Calculated properties

Q: What does r2SCAN molecular dynamics give for the In primary knock-on atom (PKA) in ordered In0.5Ga0.5As (near-[-1-1-1] kick (about 3° off) in CuAu-ordered zinc blende, 144-atom cell, T = 0 K, struck atom bonded to 4 As, 67° from the nearest bond, line passing 2.1 Å from the As atom 4.3 Å ahead) (remark: not checked against measurements; may be off, as a trajectory didn't conserve energy well; from the kinematics of one head-on collision with a free atom)?
A: The lowest H ion impact energy that can deliver the threshold recoil for any residual damage is 252 eV, the lowest He ion impact energy that can deliver the threshold recoil for any residual damage is 66.7 eV, the lowest B ion impact energy that can deliver the threshold recoil for any residual damage is 27.6 eV, the lowest F ion impact energy that can deliver the threshold recoil for any residual damage is 17.8 eV, the lowest Ar ion impact energy that can deliver the threshold recoil for any residual damage is 11.3 eV and the lowest As ion impact energy that can deliver the threshold recoil for any residual damage is 9.09 eV.